Simulation summary

## TiN(111) with NH adsorbed at full coverage in the would-be N positions of the next layer, MoF6 adsorbed, 0.93 nm² periodic slab model
RPBE//r2SCAN+rVV10 results
remark: not checked against measurements; crowded by its periodic images; the adsorbed molecule is an ion
energy change on adsorption of the intact molecule (negative if bound): -1.12 eV

## amorphous SiO2 surface with an OH density of 4.1 nm⁻², bis(hexafluoroacetylacetonato)copper adsorbed on a full inhibitor layer of (dimethylamino)trimethylsilane (bound by SiMe3(NMe2) + H* → SiC3H9* + C2H7N; 2.8 per nm²), less one molecule per cell,, 1.45 nm² periodic slab model
HSE06-D3(BJ)//r2SCAN+rVV10 results
remark: not checked against measurements; one patch of a glass that a learned potential made; the slab has a lower form
energy change on adsorption of the intact molecule (negative if bound): -0.89 eV

## amorphous HfO2 with 6.7 OH per nm², trimethylgallium adsorbed on a full inhibitor layer of butanethiol (bound by BuSH + OH* → C4H9S* + H2O; 3.3 per nm²), less one molecule per cell,, 1.19 nm² cell
HSE06-D3(BJ)//r2SCAN+rVV10 results
remark: not checked against measurements; one patch of a glass that a learned potential made
energy change on adsorption of the intact molecule (negative if bound): -1.06 eV

## pristine W(110), MoCl5 adsorbed on a full inhibitor layer of aniline (bound by aniline → C6H6N* + ½ H2; 2.7 per nm²), 1.48 nm² periodic slab model
r2SCAN+rVV10 results
remark: not checked against measurements; the inhibitors move aside, over an unknown barrier
energy change on adsorption of the intact molecule (negative if bound): -3.64 eV